Simulation summary

GaAl7N8 (Cm), interstitial Au, an ordered alloy
functional: DFT (r2SCAN)
distance from the Au atom to its nearest neighbour, N (charge +1): 1.96 Å
distance from the Au atom to its nearest neighbour, N (charge 0): 2.07 Å
distance from the Au atom to its nearest neighbour, N (charge -1): 2.14 Å

monoclinic ordered Sc0.125Al0.875N (Cm, no. 8), Au_Al, ordered alloy, Wyckoff position 2a, coordinated by 4 N at an average distance of 1.91 Å
functional: DD-RSH-CAM
distance from the Au atom to its nearest neighbour, N (charge -1): 2.15 Å
displacement of the Au atom from the lattice site (charge -1): 0.11 Å
distance from the Au atom to its nearest neighbour, N (charge -2): 2.25 Å
displacement of the Au atom from the lattice site (charge -2): 0.19 Å